DFT results

HSE06 on r2SCAN geometries predicts that the nearest metal to an H on metal at an O vacancy holding two H (charge 0) in amorphous InGaZnO4 of low density (5.24 g/cm³) (remark: such values missed their lab check; a learned potential made the glass; most sites include a lasting rearrangement of the glass) has an arithmetic mean of the unsigned ⁶⁷Zn quadrupole couplings C_Q (eQV_zz/h) at 5 such zinc sites of 27.3 MHz, a ⁶⁷Zn C_Q magnitude (min of 5 Zn sites) of 16.5 MHz, a 5-site maximum of the magnitude of C_Q = eQV_zz/h for Zn-67 where the atom in question is Zn of 35.0 MHz and a 1σ dispersion in the magnitude of C_Q (e²qQ/h) for ⁶⁷Zn over 5 zinc sites of 7.4 MHz.

DFT-r2SCAN predicts that a Ga atom (bonded to 4 O; 3.19 Å from the defect) at interstitial H (charge -1; as a hydroxyl; nearest metals Ga at 2.5 Å, In at 2.6 Å, Ga at 2.6 Å, In at 2.8 Å and Ga at 2.9 Å) in amorphous In-Ga oxide (In:Ga = 1:2) (remark: such values missed their lab check; a learned potential made the glass; metals trap two of the electrons, and in HSE06 such forms are almost never as stable as charge +1; includes a lasting rearrangement of the glass) has a C_Q(⁷¹Ga) of -30.4 MHz and a quadrupolar asymmetry parameter ηQ of 0.07.

rev-vdW-DF2 gives CHCHCCHO(ads) → CHCHCCH(ads) + O(ads) on the Cu(111) surface (remark: this method missed its lab check) a forward activation barrier from the adsorbed reactant of 1.95 eV.

ωB97M-V//ωB97X-D3(BJ) predicts that the gas-phase ion-pair formation e⁻ + MoCp(OMe)2 → MoCp(OMe)⁺ + OCH3⁻ + e⁻ (remark: not checked against measurements) has a thermochemical reaction threshold ΔE(0 K) of 7.81 eV.

scalar-relativistic LDA gives an isolated pair of neutral Rb and Ta atoms (lowest electronic state found, relative to the separate atoms) (remark: not checked against measurements; lacks spin-orbit coupling, which matters here) a pair potential V(r) at r = 1.8 Å of 7.302 eV, a pair potential V(r) at r = 2 Å of 2.809 eV, a pair potential V(r) at r = 2.2 Å of 0.883 eV, a pair potential V(r) at r = 2.4 Å of -0.115 eV, a pair potential V(r) at r = 2.6 Å of -0.723 eV and a pair potential V(r) at r = 2.8 Å of -1.058 eV.

ωB97X-D3(BJ) predicts that gaseous PCl2(SMe)⁻ (doublet, anion of: dichloro(methanethiolato)phosphine) has a shortest distance from the central phosphorus atom to a ligand chlorine atom of 2.334 Å, a longest P(center)–Cl(ligand) distance of 2.410 Å, a d(P–S) of 2.112 Å, a Cl–P–Cl angle of 174 °, a smallest Cl–P–S bond angle of 84 ° and a max. bond angle Cl-P-S of 97 °.

r2SCAN+rVV10 gives monolayer MoS₂ with 5.7 F per nm² adsorbed (surface area of 1.40 nm² per cell) (remark: a rebuilt layer, which a real surface needn't reach; from a provisional projection; its electronic state is in doubt) an average ICOHP of the intact Mo–S back bonds before surface modification (lifted surface Mo bonded to 5 added F) of -3.46 eV and an average ICOHP of the intact Mo–S back bonds after modification for a lifted surface Mo atom bonded to 5 added F of -1.79 eV.

r2SCAN on r2SCAN+rVV10 geometries gives reacted GaMe3 (split into CH3Ga (on W) and 2 × CH3 (on W)) on uncovered (110) face of tungsten (at a coverage of 0.88/nm²) (remark: other products may be lower) a work function Φ of the adsorbate/substrate system of 4.21 eV.

RPBE-D3(0) on r2SCAN+rVV10 geometries gives a single H₂S molecule on a suspended graphene membrane with a nanopore left by one missing six-membered ring and 6 nitrogen atoms replacing the rim carbons (at the TS for diffusion through the layer) (remark: the molecule can also react with the sheet) a total spin magnetic moment of 0.84 Bohr magnetons.

PBE0-D3(BJ)/SMD//B3LYP-D4 gives the solution-phase reaction H₃PO₄ + GeH₂(GeH₃)₂ → P(O)(OH)₂(OGeH(GeH₃)₂) + H₂ (solvent: water) (1 M undissociated species in pure water, implicit solvent only) (remark: checked against only a few measurements) a reaction free energy at 25 °C of -2.0 kJ/mol.

r2SCAN+rVV10//rev-vdW-DF2 gives CH₃C(ads) → CH₃(ads) + C(ads) on mixed-terminated (Hf/N) HfN(100) (remark: not checked against measurements; the program warned about an electronic state) a reaction energy relative to isolated adsorbed species, without coadsorbate interactions of -0.41 eV.

r2SCAN+rVV10 predicts that a single Co adatom on the Mo(110) surface whose outermost layer is one-quarter In (remark: not checked against measurements; the added element's arrangement is assumed) has a minimum activation energy for surface diffusion by hopping of 0.950 eV.

PBEsol ΔSCF on r2SCAN+rVV10 geometries gives a surface Ru atom (bonded to 9 Ru, and to N of the adsorbate; 0.1 Å above the adsorbate-free surface's top heavy atom; one of 3 alike) beside intact adsorbed NO on uncovered (0001) face of ruthenium (at a coverage of 0.99/nm²) an EB(Ru 3d5/2) (EF = 0, calibrated to one experimental line) of 279.74 eV and a Ru 3d5/2 binding energy shift relative to the substrate peak of -0.25 eV.

RPBE on rescaled r2SCAN geometries predicts that an unsupported Ø 0.75 nm nanowire with [111] axial orientation, made of Ta (Im-3m) (7 atoms in one repeat length) (remark: this method missed its lab check on elements' work functions) has a work function Φ of 3.64 eV.

r2SCAN on HSE06 geometries predicts that the Hᵢ-Ga_Si complex in alpha-quartz SiO₂ (P3₂21) (charge +1, spin 1/2, about C1 symmetry, nucleus: O with 2 Si at 1.59 to 1.64 Å, 2.53 Å from the atom with the most spin) (remark: HSE06, which gave the structure, may spread the hole too far; in a test radical the isotropic part was over 25% off the all-electron value) has an isotropic hyperfine parameter a for ¹⁷O of -15.6 MHz and an A_dip(¹⁷O) (A∥ = A_iso + 2A_dip) of -17.1 MHz.

HSE06-D3(BJ)//r2SCAN+rVV10 predicts that the etch step (*Si)2(*SiH)Si(NH2) + HF(g) → (*Si)2SiF(NH2) + *SiH2 (HF breaking the Si-Si dimer bond) on (100) face of silicon in the 2×1 reconstruction, with each dimer passivated by one NH₂ and one H and NH₂ confined to one side of the row (simulation cell of 1.18 nm²) (remark: not checked against measurements) has an E_ads = E(surface + reactant) − E(surface) − E(reactant) of -0.75 eV and a reaction energy from separated reactants to product of -1.38 eV.

scalar-relativistic Hartree-Fock predicts that an isolated pair of neutral Ni atoms (lowest electronic state found, relative to the separate atoms) (remark: not checked against measurements) has a pair potential V(r) at r = 1.2 Å of 34.10 eV, a pair potential V(r) at r = 1.3 Å of 22.95 eV, a pair potential V(r) at r = 1.4 Å of 16.01 eV, a pair potential V(r) at r = 1.5 Å of 11.50 eV, a pair potential V(r) at r = 1.6 Å of 8.301 eV and a pair potential V(r) at r = 1.8 Å of 4.392 eV.

DFT-r2SCAN gives an O atom (neighbours Zn at 1.89 Å (which has 4 O), Zn at 1.91 Å (4 O), Zn at 2.07 Å (3 O), In at 2.21 Å (7 O); 2.88 Å from the defect) at an O vacancy (charge 0; the missing O was bonded to 1 In and 3 Zn; nearest metals In at 1.5 Å, Zn at 1.5 Å, Zn at 2.4 Å, Zn at 2.9 Å and In at 3.5 Å) in amorphous In-Ga-Zn oxide (In:Ga:Zn = 5:1:6) (remark: not checked against measurements; a learned potential made the glass; it may ionize in a larger cell; with the core hole its sign may differ) an initial-state O 1s core-level binding energy shift relative to the O average in the defect-free film of 0.04 eV and an initial-state O 1s core-level binding energy shift relative to the same atom in the defect-free structure of 0.71 eV.

r2SCAN+rVV10 with HSE06 band edges + a hydrogenic model with r2SCAN's band mass gives the Liᵢ defect in 2H-WS₂ (best-case growth conditions for incorporation, μ_Li = -1.58 eV with the elemental standard state as zero) (remark: a lower state may be missing; not checked against measurements) a charge-state 0 formation energy (EF at the VB maximum) of 1.41 eV.

DFT-PBEsol predicts that tetragonal (P42/nmc) ZrO2 with Yb on 6.25% of the cation sites and compensating vacancies on 1.56% of the O sites (stress-free, one quasi-random Zr30Yb2O63 cell) (remark: not checked against measurements) has an ε∞ (mean) of 5.51.

scalar-relativistic LDA predicts that a neutral Li atom interacting with a neutral Si atom in vacuum (lowest-energy state found, with respect to the isolated atoms) (remark: not checked against measurements) has a pair potential V(r) at r = 0.6 Å of 89.27 eV, a pair potential V(r) at r = 0.7 Å of 53.66 eV, a pair potential V(r) at r = 0.8 Å of 33.72 eV, a pair potential V(r) at r = 0.9 Å of 22.19 eV, a pair potential V(r) at r = 1 Å of 15.19 eV and a pair potential V(r) at r = 1.1 Å of 10.68 eV.

r2SCAN+rVV10 predicts that a free-standing (100)-oriented anatase TiO₂ film (I41/amd, 8 cation layers thick) (under +2% biaxial strain, clean surfaces) (remark: not checked against measurements) has a cation interlayer distance d_1,2, counted from the surface and averaged over the two sides of the slab of 1.552 Å, a cation interlayer distance d_2,3, counted from the surface and averaged over the two sides of the slab of 2.123 Å, a cation interlayer distance d_3,4, counted from the surface and averaged over the two sides of the slab of 1.662 Å and a cation interlayer distance d_4,5, counted from the surface and averaged over the two sides of the slab of 2.040 Å.

PBEsol on rescaled r2SCAN geometries predicts that a free-standing (11-20) slab, 0.73 nm thick, of TaN (P-6m2) (5-layer slab at 300 K, current in the [1-100] direction) (remark: not checked against measurements; functionals differ widely on its moments) has a G_ball/W (ΔEF = -0.2 eV) of 2.14 G₀/nm, a G_ball/W (ΔEF = -0.1 eV) of 3.01 G₀/nm, a G_ball/W (ΔEF = +0.1 eV) of 1.88 G₀/nm and a G_ball/W (ΔEF = +0.2 eV) of 2.82 G₀/nm.

one-shot HSE06 on r2SCAN+rVV10 orbitals and geometries gives a freestanding Hf₀.₅Zr₀.₅O₂ membrane with (-111) faces and 5 cation layers, derived from the monoclinic P21/c polymorph (alternating Hf/Zr planes, 1 extra O in peroxide form per face per 44 Å² cell) (remark: this method missed its lab check; the k-mesh can miss a band edge) an ionisation energy I from bulk Ev at the face with higher E_vac of 8.15 eV and a depth of the bulk valence band maximum below the lower of the two surface vacuum levels of 8.13 eV.